DFT results

ordered CaS0.75Se0.25 in P4/mmm, no. 123, at 0.5 GPa by TM => computed direct band gap 2.268 eV
SrZnOTe in Cmc21 by DFT-PBEsol => orientationally averaged electronic relative permittivity εr,∞ 5.993, directionally averaged long-wavelength refractive index 2.448